Calculated properties

crystal & symmetry & method & total magnetic moment per atom [μB/atom] \\
\hline
CuTe2 & P-3m1, no. 164 & r²SCAN+D4 & 0.00 \\
MgGa2Te4 & R-3m, no. 166 & HSE06+D3 & 0.00 \\
Ti2Ta6O11 & P-3m1, no. 164 & r²SCAN+U & 0.00 \\
K2NaSbSeS3 & Pnma, no. 62 & r²SCAN+rVV10 & 0.00 \\
Tl2Cu2SiTe4 & Ibam, no. 72 & r²SCAN+rVV10 & 0.00 \\
Y2BiTe2 & P4/nmm, no. 129 & r²SCAN+rVV10 & 0.00 \\
SnWO4 & P21/c, no. 14 & r²SCAN & 0.00 \\
SrLa2Si2S2 & R-3m & PBEsol & 0.00 \\